Computed values

r2SCAN gives Zr3CoRuSn3 in P-62c a D_calc of 8.368 g/cm³, a mean nearest-neighbour distance of 2.783 Å, an a of 7.368 Å, a lattice constant c of 6.666 Å, a mean bond length at the Co site for 9-fold coordination of 2.786 Å and a mean bond length at the Ru site for 9-fold coordination of 2.806 Å.
TASK gives a Sn substitutional on Sb in a sheet of SbSe2 (1 in 12) a WF of 5.3 eV.
HISS gives Y3O4Cl in Cmcm, no. 63 a calculated largest energy gap near the Fermi level of 6.457 eV and a calculated energy gap between occupied and unoccupied states of 6.457 eV.
r2SCAN predicts that Bi4SO3Te2 in C222, no. 21 has a D_calc of 8.752 g/cm³, a mean nearest-neighbour distance of 2.590 Å, an a of 5.868 Å, a length of lattice vector b of 12.90 Å, a lattice constant c of 5.871 Å and a mean bond length at the O site for 4-fold coordination of 2.408 Å.